- Ni at the coincidence interface of Ru(0001) with Si-terminated 3C-SiC(111), most stable site, one solute atom per 0.76 nm², matched at 4:3 surface cells, rotated by 30°, SiC strained by 1.4% and 1.4%: r²SCAN (remark: an idealized interface, with no sites tried inside the SiC) closest Ni-Si separation at the solute atom 2.37 Å, closest Ni-Ru separation at the solute atom 2.57 Å, Bader charge of solute Ni -0.13 e, Hirshfeld magnetic moment on the Ni solute atom 0.00 μB, site volume of the Ni solute from Voronoi tessellation 14.0 Å^3
- extra Sb atom in organosilicate glass (SiCOH) with one methyl group to three Si, charge state -1, E_F at midgap, averaged over the lowest-energy site of each cell: PBEsol on r²SCAN geometries (remark: not checked against measurements; the glass is a bond-switching model) incorporation energy with respect to bulk Sb 3.81 eV, dissolution energy with respect to a free Sb atom 0.71 eV
- vapor-phase ligand metathesis of SnCl2 with SiF4 giving SnClF and SiClF3: transition-state theory with Eckart tunneling on ωB97M-V//ωB97X-D3(BJ) (remark: not checked against measurements) log₁₀ reaction probability per collision (100 °C, high-pressure limit) -12.6, log₁₀ reaction probability per collision (200 °C, high-pressure limit) -11.0, log₁₀ reaction probability per collision (300 °C, high-pressure limit) -9.9, log₁₀ reaction probability per collision (400 °C, high-pressure limit) -9.2
- pristine copper (111) surface, one impact of a neutral 25 eV Cl atom, normally incident on a substrate at 0 K, aimed 0.1 Å off the outermost copper atom, along a line 0.10 Å from top-layer copper and 1.36 Å from copper 2.1 Å beneath the top, depths from the outermost substrate atom, negative on the vacuum side: r²SCAN molecular dynamics (remark: one trajectory, not a mean) lattice kinetic energy of the slab at time 504.9 fs 3.65 eV
- α-GaN, Mn-Li pair (Mn_Ga–Li_i), charge +1, spin 2, about C1 symmetry, nucleus: Ga with 4 N at 1.89 to 2.01 Å and 1 Li at 2.33 Å, 3.4 Å from the atom with the most spin: DD-PBE0 on HSE06 geometries ⁶⁹Ga quadrupolar coupling constant C_Q -23.9 MHz, Voronoi spin population of the atom 0.009 electrons
- Q³ α-cristobalite SiO2(101) surface (4.9 SiOH nm⁻²), band of the bend of NH bonded to C and Hf (mixed with the rock of CH3 bonded to N; the higher in wavenumber of 2 such; one mode per cell) at the reacting site after the step O-HfCl3* + MeNH2 → O-HfCl2(NHMe)* + HCl (earlier: HfCl4 binds at O-H and loses Cl as HCl), 1.6 nm² supercell: PBEsol (remark: not checked against measurements; another conformer than in r2SCAN+rVV10; the product may have lower forms) IR band intensity per simulation cell (electric field along the surface normal) 0.4 km/mol
- interstitially incorporated K in amorphous Ru70Ta30, initially placed in the largest voids and relaxed, averaged over sites: RPBE on r²SCAN geometries (remark: not checked against measurements; a learned potential made the glass; other atoms move most in some hops) solution energy at the transition state of the lowest-barrier hop (bulk K reference) 6.96 eV
- ordered AlSb0.75As0.25 (P-43m), Mn at an interstitial site (Mn_i), alloy with an ordered atomic arrangement: DD-RSH-CAM (remark: a lower state may be missing; a less sure level; this method missed its lab check on levels) no-phonon line energy for hole trapping by the defect in charge state +1 0.89 eV, relaxation energy for hole capture in charge state +1 0.07 eV, E_em (radiative h⁺ capture, initial charge +1) 0.81 eV, free-to-bound emission linewidth at room temperature (hole capture in charge state +1) 0.14 eV